Computed values

According to r²SCAN, tetragonal Fe16MnTi7Si8 [I4mm, #107] has an average volume per atom of 11.2 Å³ per atom. According to r²SCAN, CaZnSi [P63/mmc] has a root-mean-square Fermi speed ⟨v_F²⟩^(1/2) of 3.61 10⁵ m/s and a plasma frequency anisotropy ω_p,mid/ω_p,min of 1.4. At the the Boltzmann equation for a metal (r2SCAN, scaled by Ziman's formula, with PBEsol's spin-orbit correction) level, orthorhombic W2C [Pbcn, #60] shows a r2SCAN Ziman electron-phonon resistivity at 77 K, SOC-corrected where applicable of 7.48 micro-ohm cm. According to r2SCAN+rVV10, tetragonal Al2HgSiAs4 [I-4, #82] has an E_f of -0.29 eV per atom. According to r²SCAN, cubic FeN [F-43m, #216] has a largest local moment of 3.18 μ_B, a saturation magnetisation μ_0M_s of 0.00 T and an E(lowest non-FM order) − E(FM) of -261 meV per magnetic atom. At the r²SCAN level, MgZrFe4 [F-43m] shows a rigidity modulus of 53 GPa and a modulus of elasticity of 136 GPa. At the r²SCAN level, the (102) tetragonal Ga2HgSiP4 surface [I-42m, #121] shows an ionisation energy of 5.59 eV. At the r²SCAN level, orthorhombic Nb2B [Cmcm, #63] shows a rigidity modulus of 109 GPa and a modulus of elasticity of 281 GPa.